Computed values

## bare monoclinic HfO2(001), etch step CH2F2(g) → CH2F (on 1 Hf and 1 O) + F (on 2 Hf), with the surface's Hf-O parted (CH2F2 breaking its C-F bond), 1.06 nm² cell
ωB97M-V//r2SCAN+rVV10 results
remark: not checked against measurements; the surface is metastable, as it has a lower form
forward activation barrier starting from the adsorbed reactant: 1.16 eV
relative energy of the transition state, with the separated reactants as zero: 0.34 eV
transition-state energy relative to the final state, ETS − EFS: 3.84 eV

## the reaction SiH2I2* → SiH2I* + I* on Si-terminated TaSi2(10-12) precovered with 9.2 Cl per nm², 1.53 nm² cell
rev-vdW-DF2 results
remark: this method missed its lab check on clean surfaces' barriers; the layer has a lower arrangement that the search missed; the barrier may be too high, as the path starts above the reactants' lowest state; the surface itself rearranges; counts from the reactant's rearranged layer; the top may be too high, as its layer is in a higher form than the reactant's; may include a further rebuilding of the surface; the layer is metastable; DFT didn't follow the whole path
transition-state energy relative to the gas-phase reactant: 2.17 eV